First-principles data

K substituting for Au at the Σ7 (321)[-111] symmetric tilt grain boundary in fcc Au, one K atom per 0.32 nm² of boundary, pulled along its normal at 0 K with the lateral lattice held, 44-site bicrystal 5.1 Å across at its narrowest with boundaries 12 Å apart, strain counted from the clean bicrystal's length by DFT (r2SCAN) (remark: not fully relaxed) -> radius of the largest cavity at a strain of 24%, from its centre to the nearest nucleus 3.2 Å, maximum lateral displacement between neighbouring atoms at 24% strain 3.6 Å